Computed values

Compound & Space group & Case & observed & Theory & Remark & net magnetization [μB/atom] \\
\hline
MoReTe4 & P-6m2 & - & - & r2SCAN+rVV10 & doubtful & 0.2 \\
Mn2FeAsO7 & Cm, no. 8 & - & - & PBE+U & - & 1.2 \\
CoNiO4 & R-3m, no. 166 & uniaxial [11-20] strain of -3% & - & PBE+D3(BJ) & - & 0.2 \\
TiFeCoPt & P4mm, no. 99 & uniaxial [110] strain of +3%, laterally clamped & - & DFT (PBE) & - & 0.9 \\
Fe4AsPCl2 & P4mm & +3% biaxial strain in the (001) plane & - & PBE+D3(BJ) & - & 1.1 \\
FeCo & R-3m, no. 166 & - & FeCo (CuZn type, Pm-3m): saturation moment per atom = 2.35 μB (0 K, ordered state) & LDA (VWN) & - & 1.6 \\
CrTe2 & - & 2D sheet, uniaxial strain of +1.6% parallel to the shortest primitive vector, no Poisson relaxation & - & DFT-LDA & - & 0.8 \\
KNaNiF4 & Fmm2, no. 42 & at p = 2.5 GPa & - & r2SCAN meta-GGA & - & 0.0 \\
Sc2Fe4Al3B3 & Cmcm, no. 63 & - & - & DFT (PBE) & - & 0.0 \\
MgNi2Al2O7 & C2/c, no. 15 & - & - & PBE+U & - & 0.0 \\
TaMnFe4 & P-6m2, no. 187 & - & - & DFT (PBEsol) & - & 1.6 \\
CuClBr & - & 2D sheet, same cell size and shape as NiClBr & - & DFT (PBE) & - & 0.3 \\
CrBr2 & P-3m1, no. 164 & at p = 3 GPa & - & DFT-LDA & - & 1.3 \\
RePtSb & F-43m, no. 216 & same cell size and shape as MnPtSb & - & DFT (PBEsol) & - & 0.5 \\
Ba2TiMnO6 & P4/mmm, no. 123 & - & - & RPBE & not the ground state & 0.3 \\
Fe9Pt2Co & P4/mmm, no. 123 & - & - & DFT (PBEsol) & - & 2.3 \\